Computed values

compound & symmetry & case & theory & wavenumber of the lowest-lying optical phonon at the Brillouin zone centre (negative if imaginary) [1/cm] & average electronic part of the relative permittivity & orientationally averaged refractive index in the long-wavelength limit & n$_e$ − n$_o$ & measured \\
\hline
AgAlS2 & P3m1 & +3% biaxial strain in the (0001) plane, other dimensions held & PBEsol & 36.60 & 7.921 & 2.814 & 0.140 & unstrained AgAlS2 (chalcopyrite, I-42d): refractive index 2.3 \\